With r²SCAN, we obtain for interstitial H in the near-interface region of the HfO2/GaAs(110) system (1.7 Å into the amorphous HfO2 from interface 2, the lower (110) face of GaAs against HfO2, bonded to 1 O at charge +1, bonded to 1 Ga + 1 Hf at charge -1) (remark: one site in one model; one charge is only metastable; the H stays a proton, with its electrons on the stack's own atoms; its depth differs with its charge; the same calculation in HSE06 missed its lab check) a Fermi level position above the GaAs VBM where the stable charge state changes between 0 and -1 of -0.10 eV.
With r2SCAN on HSE06 geometries, we obtain for a carbon substitutional on nitrogen adjacent to a magnesium substitutional on aluminum in aluminum nitride (AlN) (charge -1, spin 1/2, about C3v symmetry, nucleus: C with 3 Al at 1.91 Å and 1 Mg at 2.16 Å, part of the defect and with the most spin) a net spin within the atom's Voronoi cell of 0.670 electrons.
With RPBE on r2SCAN geometries, we obtain for substitutional Hf on the Ti site in amorphous Ti35Al15N50 (mean over sites) (remark: not checked against measurements; a learned potential made the glass; some hops don't start from their lowest state; only 2 sites gave a value; sites were chosen for an easy hop of the host's atom) a binding energy to a neighboring Ti vacancy (positive = attractive) of 0.13 eV and a ΔE_a vs Ti self-diffusion, vacancy hop (barrier difference − binding) of -0.43 eV.
With HSE06 ΔSCF on r2SCAN+rVV10 geometries, we obtain for a C atom (in C8H24N4Ta; bonded to 3 H and N; one of 8 alike) of reacted Ta(NMe2)5 (split into C8H24N4Ta (on Al and O) and C2H6N (on Al)) on bare, unpassivated (0001) surface of the α polymorph of Al2O3 (coverage 0.73 per nm²) (remark: not checked against measurements; other products may be lower) a ΔE_B(C 1s) relative to C bonded to 3 H and N in the free Ta(NMe2)5 molecule of 0.28 eV.
Calculations on the reaction HfCpCl2* → HfCpCl* + Cl* on Si-terminated HfSi(210) (axes b < c < a) with harmonic transition-state theory on rev-vdW-DF2 (remark: this method missed its lab check on barriers; a lower minimum than the products' lies just after the saddle) yield a log10 of the site-normalized backward rate constant in s⁻¹ at unit coverages, 300 °C of 10.6.
Calculations on a gold substitutional on silicon in zinc-blende silicon carbide (3C polytype, charge -1, spin 1, about C3v symmetry) with HSE06 (remark: the ground state is unsure) yield a total spin-up minus spin-down population of the Au atoms of 0.43 electrons, a total spin-up minus spin-down population of the C atoms of 1.38 electrons and a total spin-up minus spin-down population of the Si atoms of 0.20 electrons.
With rev-vdW-DF2, we obtain for the reaction N2H4* → 2 NH2* on Ru(0001) precovered with 1.3 dmpd per nm² (1.59 nm² cell, dmpd: 2,4-dimethylpentadienyl) (remark: this method missed its lab check on clean surfaces' barriers) a transition-state energy relative to the adsorbed reactant of 0.27 eV and a reverse activation energy relative to the separately adsorbed products of 2.01 eV.
With HSE06, we obtain for S on O's site next to interstitial O in α-quartz SiO2 (space group P3221) (in its lowest form at each charge) (remark: not checked against measurements) a relaxation volume ΔV_rel of the 0 charge state of 40.8 Å³, a strain derivative of the formation energy in charge state 0 under tensile biaxial strain in the (001) plane of -127 meV/%, a strain derivative of the defect formation energy for uniaxial stress along [100] (tensile strain positive), charge state 0, minimum over defect orientations of -72 meV/% and a dE_f/dε for uniaxial stress ∥ [100] (ε > 0 in tension, q = 0, max. over orientations) of -53 meV/%.
Calculations on an N atom (in C10H24N3W; bonded to 2 C and W) of reacted W(NtBu)2(NMe2)2 (split into C10H24N3W (on Mo) and C2H6N (on Mo)) on Mo(110) (clean surface) (coverage 0.65 per nm²) with RPBE ΔSCF on r2SCAN+rVV10 geometries (remark: not checked against measurements; other products may be lower) yield a core-level N 1s binding-energy shift (relative to N bonded to 2 C and W in gaseous W(NtBu)2(NMe2)2, after adding the adsorbate-free surface's work function) of -0.33 eV.
Calculations on N replacing O near the interface of an amorphous SiO2 layer on amorphous InGaZnO4 (1.3 Å into the amorphous SiO2 from interface 1, at a site bonded to 2 Si + 1 Zn, Fermi level at the VBM of amorphous InGaZnO4, against N2 molecules and O2 molecules) with r²SCAN (remark: one site in one model; not checked against measurements) yield a formation energy of the defect with charge q = +1 of 4.96 eV, a formation energy of the defect with charge q = 0 of 4.88 eV and a formation energy of the defect with charge q = -1 of 5.98 eV.
With GGA-PBEsol, we obtain for diffusion of the interstitial B along the Σ5 (310)[001] symmetric tilt grain boundary in fluorite NiSi2 (remark: not checked against measurements; a path might leave an antisite behind; some host atoms leave their sites in the lowest form) a lowest activation energy for migration along the boundary minus that in the bulk of 1.54 eV and a migration barrier in the easiest direction minus the bulk's, plus the segregation energy of -1.65 eV.
With harmonic transition-state theory on RPBE//rev-vdW-DF2, we obtain for the dissociation of Ru(CO)4* into Ru(CO)3* and CO* on the Al-terminated RuAl(100) slab precovered by CH3 at 5.6 per nm² (1.07 nm² cell) (remark: the layer rearranges into a higher form than its reference, and a lower one may exist; may be too fast, as any rise to the separated fragments isn't counted) a log10(reaction probability per collision from the gas) at 300 °C, site blocking by the layer ignored of -13.2.